Computed values

Crystal & System & Method & Remark & Result \\
\hline
Si₃H₈ adsorbed on the CH₂CHCH₂-precovered Si-terminated CoSi₂(111) surface (6.3 CH₂CHCH₂/nm²) & slab area 1.12 × 10⁻¹⁴ cm² per cell & optB88-vdW//rev-vdW-DF2 & the same calculation in rev-vdW-DF2 missed its lab check on clean surfaces; the surface itself rearranges; the search may have missed a lower arrangement of the layer & adsorption energy, with more negative values meaning stronger binding -0.64 eV; weakening of adsorption relative to the clean surface (positive if weaker) -0.01 eV \\
HNMe2 adsorbed on amorphous Al2O3 with 7.2 F per nm² & associative (non-dissociative) adsorption at 0.90 nm⁻² & r2SCAN+rVV10 & not checked against measurements; one small patch, and a learned potential made the glass; the surface is metastable, as it has a lower form & E_ad (negative values indicate attraction to the surface) -2.06 eV \\
HCl on mono-Cl-terminated Si(100)-(2×1), both dimer atoms carrying one Cl each & associative (non-dissociative) adsorption at 0.85 nm⁻² & rev-vdW-DF2//r2SCAN+rVV10 & not checked against measurements & E_ad (negative values indicate attraction to the surface) -0.13 eV \\
pyridine adsorbed on bare anatase TiO2(101) & associative (non-dissociative) adsorption at 0.86 nm⁻² & RPA+rSE@PBEsol//r2SCAN+rVV10 & this method missed its lab check & E_ad (negative values indicate attraction to the surface) -1.49 eV \\
EtSH adsorbed on diamond(100)-(2×1), with one H on each dimer atom & associative (non-dissociative) adsorption at 0.99 nm⁻² & rev-vdW-DF2//r2SCAN+rVV10 & not checked against measurements & E_ad (negative values indicate attraction to the surface) -0.29 eV \\
SiH₃/hydroxylated m-ZrO₂(1̄11), bridging OH density 4.5 nm⁻² & associative (non-dissociative) adsorption at 0.75 nm⁻² & rev-vdW-DF2//r2SCAN+rVV10 & not checked against measurements; a bond of the surface opens & E_ad (negative values indicate attraction to the surface) -1.30 eV \\
c-CH(CH₂CH₃)CH₂CH₂CH₂CH₂/Ni(111) & - & optB88-vdW//rev-vdW-DF2 & the same calculation in rev-vdW-DF2 missed its lab check & adsorption energy, with more negative values meaning stronger binding -0.88 eV; ΔE_f [CH₄(g)/H₂(g) reference] 3.77 eV \\
SiMe4 adsorbed on Si0.5Ge0.5(100)-(2×1), with one H on each dimer atom & associative (non-dissociative) adsorption at 0.82 nm⁻² & ωB97M-V//r2SCAN+rVV10 & not checked against measurements; one random arrangement of the alloy & E_ad (negative values indicate attraction to the surface) -0.38 eV \\
Ni(PF3)4 adsorbed on Al/Ni-terminated NiAl(110) precovered with 12.2 Al per nm² & 1.64 nm² cell & RPBE//rev-vdW-DF2 & the same calculation in rev-vdW-DF2 missed its lab check on clean surfaces & adsorption energy, with more negative values meaning stronger binding 0.20 eV; weakening of adsorption relative to the clean surface (positive if weaker) 0.02 eV \\
NbCl₅ adsorbate on a clean TiSi₂(001) substrate (C54 phase) & associative (non-dissociative) adsorption at 0.64 nm⁻² & r2SCAN+rVV10 & not checked against measurements; the thin slab distorts; the surface is metastable, as it has a lower form & E_ad (negative values indicate attraction to the surface) -5.80 eV \\
TiCl4 adsorbed on bare Al(111) & coverage 0.91 per nm², intact & vdW-DF2 & the same calculation in r2SCAN+rVV10 missed its lab check & E_ad (negative values indicate attraction to the surface) -0.75 eV \\
SiH4 adsorbed on α-cristobalite SiO2(101) with 4.9 F per nm² & coverage 0.61 per nm², intact & rev-vdW-DF2//r2SCAN+rVV10 & not checked against measurements & E_ad (negative values indicate attraction to the surface) -0.18 eV \\